Calculated properties

- bare (110)-oriented tungsten surface, surface W atom (bonded to H and 10 W; level with the adsorbate-free surface's top heavy atom) beside intact adsorbed SiMe3(NHSiMe3), coverage 0.88 × 10¹⁴ cm⁻²: r2SCAN ΔSCF on r2SCAN+rVV10 geometries (remark: its lab check passed, but had no case like this; at best metastable, as a reacted form is lower) binding energy of the W 4f7/2 photoemission line (zero at the Fermi level, calibrated using one measured line) 31.15 eV, XPS chemical shift of W 4f7/2 from the substrate component -0.24 eV, initial-state component of the W 4f7/2 binding energy shift with respect to the substrate line -0.07 eV, relaxation contribution to the W 4f7/2 chemical shift with respect to the substrate peak -0.17 eV